We ran OFR2 on the Ni_Ge defect in Cr₃Ge (space group Pm3̄n) (1 of 8 replaced) (remark: doubtful: it includes the strain energy of another functional's geometry) and found that its ΔE_sub is 0.7 eV.

When the Mo_Al defect (6-fold site) in theta-aluminum(III) oxide (space group C2/m) (1 of 12 replaced) is calculated with GAM (remark: doubtful: it includes the strain energy of another functional's geometry), the ΔE_sub is 4.0 eV.

We ran PBEsol on the Se_O defect (site 2 of 3) in huntite (CaMg₃C₄O₁₂) (1 of 24 replaced) and found that its ΔE_sub is 5.4 eV.

When the As_O defect (4-fold site) in güggenite (MgCu₂O₃) (1 of 24 replaced) is calculated with SevenNet-l3i5 (machine-learned potential), the ΔE_sub is 4.8 eV.

We ran HSE06 on S substituting for Te (site 2 of 3) in Cd3SeTe2 (space group P-4m2) (1 in 8) and found that its ΔE_sub is -0.3 eV.

We ran PBEsol on the B_C defect (next to 3 Ta and 3 V) in HfTaVC₂ (space group R3m) (1 of 14 replaced) and found that its ΔE_sub is 0.5 eV.

When the Sn_Mg defect (site 1 of 2) in Ba₅SrMg₄ (space group P4/mmm) (1 of 16 replaced) is calculated with r2SCAN+SOC (remark: doubtful: it includes the strain energy of another functional's geometry), the ΔE_sub is -1.5 eV.

When the Si_Sb defect (site 3 of 4) in diantimony trisulfide (space group P1̄) (1 of 16 replaced) is calculated with HSE06+D3(BJ) (remark: doubtful: it includes the strain energy of another functional's geometry), the ΔE_sub is 0.3 eV.

When Sb substituting for Bi in La3Cu3Bi4 (space group I-43d) (1 in 16) is calculated with r2SCAN+D3(BJ), the ΔE_sub is -0.5 eV.

When the Zr_Ti defect in titanium diboride (space group P3̄m1) (1 of 18 replaced) is calculated with SevenNet-0 (machine-learned potential), the ΔE_sub is 0.6 eV.

When Rb at the K position in KPbF2Br (space group C2/c) (1-in-6 replacement) is calculated with PET-OMAD-S (machine-learned potential), the ΔE_sub is 0.1 eV.

We ran r2SCAN on the Zn_Al defect (site 4 of 5) in La₂AgAl₇ (space group P4mm) (1 of 28 replaced) and found that its ΔE_sub is -0.2 eV.

When the Si_Al defect (next to 6 Al, 6 Ni and 2 Pt) in PtNi₂Al₃ (space group Pmmm) (1 of 12 replaced) is calculated with PBEsol, the ΔE_sub is 0.5 eV.

When the Cl_O defect (6-fold site) in Ca₁₀Bi₄O₃ (space group I4/mmm) (1 of 6 replaced) is calculated with N12 (remark: doubtful: it includes the strain energy of another functional's geometry), the ΔE_sub is 3.8 eV.

We ran r2SCAN-L on the H_O defect in Ni₂InO₄ (space group I4₁/amd) (1 of 16 replaced) (remark: doubtful: it includes the strain energy of another functional's geometry) and found that its ΔE_sub is 2.6 eV.

When the Tl_In defect (site 1 of 2) in Mg₁₂AuIn₃ (space group P4/mmm) (1 of 6 replaced) is calculated with r2SCAN+SOC, the ΔE_sub is 0.2 eV.